In4BiTe3 [I4/mmm, no. 139], neutral tellurium-on-bismuth antisite, 32-atom supercell | AM05 | electronic density of states near the Fermi level (within about 0.4 eV) 0.387 states/eV per atom
Sr2Ag3AlSn4 [C222, no. 21], europium on the strontium site, on 1 of 6 sublattice sites | MACE-MPA-0 (machine-learned potential) | substitution energy E_sub 0.03 eV
Hf2TaSSe5 [Cm, no. 8], sheet, 2 ML | HSE06+D3(BJ) | computed energy band gap 0.00 eV
RbInP [C2/m, no. 12], (010) face, slab thickness = 8.3 Å | HSE | computed energy band gap 1.06 eV
Cd2ZnS2Te [P3m1], (11-20) surface, 8.3 Å film | HSE | valence band maximum below the vacuum level 5.92 eV
Pd3Au4Cu [C2/m, no. 12], neutral copper vacancy defect, 32-atom supercell | r²SCAN+SOC (remark: doubtful: the average over energy may be far from the value at the Fermi level itself, and can even change the other way) | electronic density of states near the Fermi level (within about 0.4 eV) 0.541 states/eV per atom
B6P3AsSb2 [Cm], neutral As-on-B antisite (next to 1 P), 36-atom cell, from the pure elements | HSE (remark: doubtful: it includes the strain energy of another functional's geometry) | ΔE_f 3.78 eV
LaNiRuGe2 [I-4m2, no. 119], (100) face, slab thickness = 8.1 Å | HSE (remark: doubtful: it includes the strain energy of another functional's geometry) | E_surf 1.49 J m-2
Pd5Au2Ag [Pbam, no. 55], cadmium on the silver site, on 1 of 4 sublattice sites | HSE | substitution energy E_sub -1.21 eV
NaFeO6I [P312, no. 149] | r²SCAN+rVV10 | harmonic mean of the directional hole effective masses 2.421 m₀ | largest atomic spin magnetic moment 1.726 Bohr magnetons
B2 ruthenium aluminide [Pm-3m, no. 221], niobium on the aluminum site, on 1 of 16 sublattice sites | MS-B86bl | electronic density of states near the Fermi level (within about 0.4 eV) 0.721 states/eV per atom
Ru2CuAl3 [P4/mmm, no. 123], (110) face, slab thickness = 8.6 Å | r²SCAN | vacuum work function 4.77 eV
BiTeCl [P63mc], sheet, 1 layer | HSE06@PBE (remark: doubtful) | electron affinity χ 3.82 eV
K2N2F [P-1], C substituting for N, 1 in 14 | r²SCAN | lattice parameter a 3.825 angstrom | cell parameter along the b axis 3.979 angstrom | length of lattice vector c 7.254 angstrom | d_avg (doped site to nearest atom) 1.171 angstrom | atomic volume change ΔΩ/Ω_0 1.647 %
TmZnSn2 [P4/nmm, no. 129], (100) face, slab thickness = 4.4 Å | GGA-PBEsol | electronic density of states near the Fermi level (within about 0.2 eV) 2.619 states/eV per atom | spin polarization near the Fermi level -74.23 % | largest atomic spin magnetic moment 1.248 Bohr magnetons
TaRu2Pt [P4/mmm, no. 123], neutral platinum vacancy defect, 32-atom supercell | r²SCAN+SOC | electronic density of states near the Fermi level (within about 0.4 eV) 0.757 states/eV per atom
TiGa2 [I41/amd, no. 141] | HSEsol | electronic density of states near the Fermi level (within about 0.4 eV) 0.297 states/eV per atom
W2Mo [I4/mmm], (001) surface, 9.4 Å film | HSE03 | electronic density of states near the Fermi level (within about 0.2 eV) 0.916 states/eV per atom
Ta3B4 [Immm, no. 71], vanadium on the tantalum site (12-fold site), on 1 of 15 sublattice sites | TM | electronic density of states near the Fermi level (within about 0.4 eV) 0.292 states/eV per atom
SbGaS2Te [Cc, no. 9], (010) face, slab thickness = 9.3 Å | HISS | valence band maximum below the vacuum level 6.07 eV
L10 VIr [P4/mmm, no. 123], germanium on the iridium site, on 1 of 16 sublattice sites | HSE12s | electronic density of states near the Fermi level (within about 0.4 eV) 0.544 states/eV per atom
Mg2Hf2Ti [I4/mmm, no. 139], zinc on the magnesium site, on 1 of 10 sublattice sites | r²SCAN | substitution energy E_sub -0.13 eV
CuAlSTe [I212121], N substituting for S, 1 in 8 | r²SCAN (remark: doubtful) | substitution energy E_sub 1.51 eV
La4AsTe3 [I4/mmm, no. 139], chlorine on the tellurium site (site 1 of 2), doped with 8.33% chlorine | r²SCAN | lattice parameter a 6.392 angstrom | length of lattice vector c 12.84 angstrom | ⟨d⟩ from the doped site to its 6 NNs 3.270 angstrom | atomic volume change ΔΩ/Ω_0 -1.109 %